anatase TiO2 with 5 Hf for Ti in 8 formula units, one quasi-random cell, stress-free, space group P2, the ideal anatase cell's axes a ≤ b, single domain at 0 K and fixed strain | DFT (LDA) (remark: the same calculation in r2SCAN+rVV10 missed its lab check) | smallest eigenvalue of the static dielectric tensor 16.2 | principal static dielectric constant ε_2 (ε_1 ≤ ε_2 ≤ ε_3) 21.6 | largest principal static dielectric constant 22.7
Y-doped rutile TiO2 with 1 Y replacing Ti and 1 interstitial Li per 8 formula units, most stable of the configurations considered, sp. gr. P1, a ≤ b (ideal rutile axes), single domain at 0 K, cell fixed at its stress-free shape and volume | r²SCAN+rVV10 with PBEsol's Born charges and ε∞ (remark: this method missed its lab check; the cell is polar, so this may be a frozen ferroelectric's response; undoped rutile TiO2 comes out much too soft) | smallest eigenvalue of the static dielectric tensor 20.5 | principal static dielectric constant ε_2 (ε_1 ≤ ε_2 ≤ ε_3) 68.1 | largest principal static dielectric constant 77.0